Pt2NiCuAl6 (P3m1), substitutional zinc on the aluminum site (next to 3 Cu and 3 Pt), 1 out of 24 by r²SCAN+SOC → density of states within about 0.4 eV of the Fermi level 0.196 states/eV per atom
TiTaW (P3m1), (11-20) slab, 4.5 Å slab by r2SCAN → surface energy 2.62 J/m2
Na3Ca2TaO6 (Fddd), (001) slab, 4.9 Å slab by r2SCAN → electron affinity 0.96 eV
LaTi2AlO6 (Pmc2_1), neutral aluminum vacancy, 40-atom cell, μ_i = μ_i(pure element) by LDA (remark: doubtful: it includes the strain energy of another functional's geometry) → formation energy -0.30 eV
InAl5As6 (C2), substitutional gallium on the indium site, 1 out of 4 by HISS → calculated widest gap near the Fermi level 2.346 eV, calculated gap between filled and empty levels 2.346 eV
Bi2O2Se (I4/mmm) by GW (G0W0@r²SCAN) → calculated widest gap near the Fermi level 1.101 eV, calculated gap between filled and empty levels 1.101 eV
Zr3InN2 (P6_3/mmc), neutral zirconium-on-indium antisite, 36-atom host supercell by r2SCAN → mean outward shift of the defect site's first shell of neighbours 0.004 Å, largest shift of a host atom 0.029 Å
GdSeO3Cl (Pnma), (010) surface, 10.5 Å film by PBEsol → largest spin moment on one atom 6.850 μB
Nb7Pt (R-3m), substitutional gold on the platinum site, 1 out of 4 by r2SCAN → substitution energy 1.34 eV
ilmenite NiTiO3 (R-3), Bi substituting for Ti, 1 in 8 by r2SCAN (remark: not the ground state) → lattice constant a 5.093 Å, lattice constant c 13.74 Å, mean distance from the doped site to its 6 nearest neighbours 2.233 Å, change in volume per atom 2.875 %
Ti5Mo (P-1), (110) slab, 10.5 Å slab by LDA → work function 3.46 eV
ilmenite-type ZnSiO3, substitutional iron on the silicon site, 1 out of 8 by PBEsol+SOC (remark: doubtful) → calculated widest gap near the Fermi level 0.785 eV
Hf3Ta4NbC8 (P2/m) by BEEF-vdW → density of states within about 0.4 eV of the Fermi level 0.280 states/eV per atom
V7Ge (I4/mmm), (100) surface, 4.2 Å film by HSE06 (remark: doubtful: it includes the strain energy of another functional's geometry) → surface energy 2.40 J/m2
IrAl2 (P31m), substitutional zinc on the aluminum site (13-fold site), 1 out of 36 by PBEsol → density of states within about 0.4 eV of the Fermi level 0.269 states/eV per atom
Sr4Pt3Ga (Pmm2), neutral strontium vacancy (next to 6 Pt), 32-atom cell, μ_i = μ_i(pure element) by PET-OMat-S (machine-learned potential) → formation energy 2.84 eV